{"formula": "Re2C", "sg": "P63/mmc", "xc": "r2SCAN", "net spin moment [μ_B/atom]": 0.0}
{"formula": "Nb5Ga2C4", "sg": "P63/mmc", "xc": "PBEsol", "net spin moment [μ_B/atom]": 0.0}
{"formula": "AgIn3Se5", "sg": "P1", "xc": "r2SCAN+rVV10", "net spin moment [μ_B/atom]": 0.0}
{"formula": "BaSrTaWO3N3", "sg": "Cc", "xc": "r2SCAN+rVV10", "net spin moment [μ_B/atom]": 0.0}
{"formula": "Pd4GaAl4", "sg": "P-4c2", "xc": "r2SCAN", "net spin moment [μ_B/atom]": 0.0}
{"formula": "Mg2Ti6C7", "sg": "Fm-3m", "xc": "r2SCAN", "remark": "the magnetic order is undecided", "net spin moment [μ_B/atom]": 0.1}
{"formula": "Ti4Ta3Hg2B12", "sg": "R-3m", "xc": "r2SCAN", "net spin moment [μ_B/atom]": 0.0}
{"formula": "Ac3BSe6", "sg": "Cmc21", "xc": "r2SCAN", "net spin moment [μ_B/atom]": 0.0}
{"formula": "LaZrAs2", "sg": "R-3m", "xc": "r2SCAN", "net spin moment [μ_B/atom]": 0.0}
{"formula": "MoAs2Te2", "sg": "P3m1", "xc": "r2SCAN+rVV10", "net spin moment [μ_B/atom]": 0.0}
{"formula": "LuScAs2", "sg": "R-3m", "xc": "r2SCAN", "net spin moment [μ_B/atom]": 0.0}
{"formula": "Pt2Zn", "sg": "Pmma", "xc": "PBEsol", "net spin moment [μ_B/atom]": 0.0}